First-principles data

electron-induced loss of a singly charged fluorine cation from gas-phase MoF₂Cl₂ leaving neutral MoFCl₂ and 2 free electrons
functional: CCSD(T)//ωB97X-D3(BJ)
remark: not checked against measurements
0 K thermochemical limit for the reaction: 21.87 eV

RuCl(CO)₃⁻ formation by electron attachment to gas-phase RuCl₂(CO)₃ with loss of a neutral chlorine atom
functional: PBE0-D3(BJ)//ωB97X-D3(BJ)
remark: not checked against measurements
0 K thermochemical limit for the reaction: 0.20 eV

InH₂(C₂H₄)⁻ formation by electron attachment to gas-phase InH₃(C₂H₄) with loss of a neutral hydrogen atom
functional: r²SCAN-D4//ωB97X-D3(BJ)
remark: not checked against measurements
0 K thermochemical limit for the reaction: 1.85 eV

electron-impact ion-pair formation from gas-phase SiH₂F₂ giving SiHF₂⁺ and H⁻
functional: r²SCAN-D4//ωB97X-D3(BJ)
remark: not checked against measurements
0 K thermochemical limit for the reaction: 11.73 eV

the gas-phase dissociative electron attachment e⁻ + BFCl → BCl + F⁻
functional: PBE0-D3(BJ)//ωB97X-D3(BJ)
remark: not checked against measurements
0 K thermochemical limit for the reaction: 2.36 eV

the gas-phase dissociative ionization e⁻ + MgH(NHMe) → Mg(NHMe) + H⁺ + 2 e⁻
functional: ωB97M-V//ωB97X-D3(BJ)
remark: not checked against measurements
0 K thermochemical limit for the reaction: 16.54 eV

gas-phase dissociative ionization e⁻ + SiCl3(OiPr) → SiCl3 + OiPr⁺ (rearranged) + 2 e⁻
functional: PBE0-D3(BJ)//ωB97X-D3(BJ)
remark: not checked against measurements
0 K thermochemical limit for the reaction: 10.47 eV

gas-phase dissociative electron attachment e⁻ + BMe2 → BMe + CH3⁻
functional: r²SCAN-D4//ωB97X-D3(BJ)
remark: not checked against measurements
0 K thermochemical limit for the reaction: 3.56 eV

gas-phase dissociative electron attachment e⁻ + SiMe2(iBu) → SiMe2 + iBu⁻
functional: r²SCAN-D4//ωB97X-D3(BJ)
remark: not checked against measurements
0 K thermochemical limit for the reaction: 2.75 eV

electron-induced loss of a singly charged oxygen cation from gas-phase AsOF₂ leaving neutral AsF₂ and 2 free electrons
functional: PBE0-D3(BJ)//ωB97X-D3(BJ)
remark: not checked against measurements
0 K thermochemical limit for the reaction: 17.19 eV

gas-phase dissociative electron attachment e⁻ + Ru(NMe2)2 → Ru(NMe2)⁻ + NMe2
functional: B2GP-PLYP-D3(BJ)//ωB97X-D3(BJ)
remark: not checked against measurements
0 K thermochemical limit for the reaction: 2.44 eV

gas-phase dissociative ionization e⁻ + SnCl3(OSiMe3) → SnCl3 + OSiMe3⁺ (rearranged) + 2 e⁻
functional: ωB97M-V//ωB97X-D3(BJ)
remark: not checked against measurements
0 K thermochemical limit for the reaction: 9.83 eV

dissociative electron capture by gaseous MnOF₂ to give MnOF + F⁻
functional: PBE0-D3(BJ)//ωB97X-D3(BJ)
remark: not checked against measurements; the double hybrid and the other functionals disagree
0 K thermochemical limit for the reaction: 0.78 eV

the gas-phase dissociative electron attachment e⁻ + BCl(OiPr) → BCl⁻ + OiPr
functional: CCSD(T)//ωB97X-D3(BJ)
remark: not checked against measurements
0 K thermochemical limit for the reaction: 4.26 eV

dissociative electron capture by gaseous IrS₃ to give IrS₂ + S⁻
functional: CCSD(T)//ωB97X-D3(BJ)
remark: not checked against measurements; some of this molecule's thresholds have a large triples correction
0 K thermochemical limit for the reaction: 1.77 eV

gas-phase dissociative ionization e⁻ + TaCl2(OEt) → TaCl(OEt)⁺ + Cl + 2 e⁻
functional: CCSD(T)//ωB97X-D3(BJ)
remark: not checked against measurements; a ground state's spin is unsure
0 K thermochemical limit for the reaction: 11.91 eV

electron-impact ion-pair formation from gas-phase IrH₃ giving IrH₂⁺ and H⁻
functional: ωB97M-V//ωB97X-D3(BJ)
remark: not checked against measurements
0 K thermochemical limit for the reaction: 11.08 eV

the gas-phase dissociative electron attachment e⁻ + SnMeF2 → SnF2 + CH3⁻
functional: ωB97M-V//ωB97X-D3(BJ)
remark: not checked against measurements
0 K thermochemical limit for the reaction: 0.71 eV

the gas-phase dissociative ionization e⁻ + SiH3F → SiH2F + H⁺ + 2 e⁻
functional: r²SCAN-D4//ωB97X-D3(BJ)
remark: not checked against measurements
0 K thermochemical limit for the reaction: 17.40 eV

gas-phase ion-pair formation e⁻ + GeH(OMe) → Ge(OMe)⁺ + H⁻ + e⁻
functional: r²SCAN-D4//ωB97X-D3(BJ)
remark: not checked against measurements
0 K thermochemical limit for the reaction: 8.72 eV

electron-impact ion-pair formation from gas-phase MoO₂ClBr giving MoOClBr⁺ and O⁻
functional: PBE0-D3(BJ)//ωB97X-D3(BJ)
remark: not checked against measurements
0 K thermochemical limit for the reaction: 13.55 eV

gas-phase dissociative ionization e⁻ + MoO2Cl(OiPr) → MoO2(OiPr) + Cl⁺ + 2 e⁻
functional: r²SCAN-D4//ωB97X-D3(BJ)
remark: not checked against measurements
0 K thermochemical limit for the reaction: 17.49 eV

gas-phase dissociative ionization e⁻ + GaH3(NCMe) → GaH2(NCMe)⁺ + H + 2 e⁻, NCMe: acetonitrile
functional: PBE0-D3(BJ)//ωB97X-D3(BJ)
remark: not checked against measurements
0 K thermochemical limit for the reaction: 8.69 eV

allyl cation formation by electron impact in the gas phase (e + Ni(C3H5) → C3H5⁺ + Ni + 2e)
functional: PBE0-D3(BJ)//ωB97X-D3(BJ)
remark: not checked against measurements
0 K thermochemical limit for the reaction: 10.03 eV

gas-phase dissociative electron attachment e⁻ + SnMe(OMe) → SnMe + OCH3⁻
functional: r²SCAN-D4//ωB97X-D3(BJ)
remark: not checked against measurements
0 K thermochemical limit for the reaction: 1.84 eV

polar dissociation of an isolated TiCl(NH₂)₃ molecule to TiCl(NH₂)₂⁺ and NH₂⁻ by electron impact
functional: ωB97M-V//ωB97X-D3(BJ)
remark: not checked against measurements
0 K thermochemical limit for the reaction: 10.12 eV

AlI⁻ formation by electron attachment to gas-phase AlFI with loss of a neutral fluorine atom
functional: ωB97M-V//ωB97X-D3(BJ)
remark: not checked against measurements
0 K thermochemical limit for the reaction: 4.18 eV

the gas-phase dissociative electron attachment e⁻ + TaF4(OH) → TaF3(OH)⁻ + F
functional: r²SCAN-D4//ωB97X-D3(BJ)
remark: not checked against measurements
0 K thermochemical limit for the reaction: 4.84 eV

electron-impact ion-pair formation from gas-phase HfCl(NH₂)₂ giving Hf(NH₂)₂⁺ and Cl⁻
functional: B2GP-PLYP-D3(BJ)//ωB97X-D3(BJ)
remark: not checked against measurements
0 K thermochemical limit for the reaction: 7.96 eV

the gas-phase dissociative ionization e⁻ + W(CO)4(CNMe) → W(CO)3(CNMe)⁺ + CO + 2 e⁻, CNMe: methyl isocyanide
functional: PBE0-D3(BJ)//ωB97X-D3(BJ)
remark: not checked against measurements
0 K thermochemical limit for the reaction: 9.33 eV

gas-phase dissociative electron attachment e⁻ + Ru(chd)(CO)3 → Ru(chd)(CO)2⁻ + CO, chd: 1,3-cyclohexadiene
functional: ωB97M-V//ωB97X-D3(BJ)
remark: not checked against measurements
0 K thermochemical limit for the reaction: 0.49 eV

the gas-phase dissociative electron attachment e⁻ + SO(OH)2 → SO(OH) + OH⁻, parent molecule: sulfurous acid
functional: B2GP-PLYP-D3(BJ)//ωB97X-D3(BJ)
remark: not checked against measurements
0 K thermochemical limit for the reaction: 1.29 eV